DFT results

| crystal | system | method | remark | result |
|---|---|---|---|---|
| ZrF4 (amorphous) | reaction Zr(NMe2)2* + F* + HNMe2(g) → Zr(NMe2)3* + HF(g) at a top Zr atom (originally bonded to 6 F), 1.39 nm² cell | RPBE//r2SCAN+rVV10 | not checked against measurements; a state may be metastable; one site of one small amorphous model | reaction energy of ligand uptake 1.33 eV |
| near-interfacial C_i defect in the Al2O3-on-4H-SiC(0001) structure | 1.1 Å into the amorphous Al2O3 from interface 1, the Si face, (0001), of 4H-SiC against Al2O3, bonded to 1 Al + 2 O at charge +2, bonded to 3 Al + 1 O at charge -2, Fermi level at the VBM of 4H-SiC, against graphite | r²SCAN | one site in one model; includes a wider rearrangement of the stack; the defect moves or rebonds away from this site; not converged with the cell's size; its depth differs with its charge; not checked against measurements | E^f (q = -2) 8.00 eV |
| gaseous ScH(OiPr)2 | name: hydridodiisopropoxoscandium | ωB97M-V//ωB97X-D3(BJ) | - | cation relaxation energy (E_rearranged − E_neutral geometry) -2.20 eV; negative-ion energy change on relaxing from the neutral's geometry -0.19 eV |
| reaction Co(CH2CHCH2)(CO)3(g) + 1/2 CH3CH2OH(g) → Co(s) + 3/2 CH2CCH2(g) + 1/2 CH3CHO(g) + 3/2 CO2(g) | - | optB88-vdW//rev-vdW-DF2 | this method missed its lab check, putting depositions too far uphill | electronic energy of reaction 1.46 eV; reaction free energy at 200 °C with each gas at 1 bar 0.01 eV; reaction free energy at 300 °C with each gas at 1 bar -0.26 eV; reaction free energy at 400 °C with each gas at 1 bar -0.52 eV |